First-principles data

r2SCAN meta-GGA run on Pt3STe5 in R3 finished: density of states within about 0.4 eV of the Fermi level = 0.347 states/eV per atom
optB86b-vdW run on NbLuS2O2 in C2 finished: theoretical band gap = 0.80 eV
r2SCAN meta-GGA run on monoclinic fergusonite NbLuO4, +1.6% uniaxial strain along [100] finished: lowest optical phonon at the zone centre (negative if imaginary) = 111.5 cm⁻¹, mean electronic relative permittivity = 4.600, long-wavelength refractive index (mean over directions) = 2.145
r2SCAN meta-GGA run on Bi6ZrHf2Ca3 in C2/m finished: volume = 29.9 Å³/atom